First-principles data

amorphous SiO2 with 4.1 OH per nm², C atom (in a molecule with no bond to the surface; bonded to 3 H and C; one of 3 alike) of intact adsorbed tBuCOOH, coverage 0.69 per nm² by HSE06 ΔSCF on r²SCAN+rVV10 geometries (remark: not checked against measurements; one small patch, and a learned potential made the glass; the surface is metastable, as it has a lower form) => core-level C 1s binding-energy shift (relative to C bonded to 3 H and C in gaseous tBuCOOH) -0.59 eV